Computed values

rhombohedral WS<sub>2</sub> / HSE06+D3 / wavenumber of the lowest-lying optical phonon at the Brillouin zone centre (negative if imaginary) 309.8 cm-1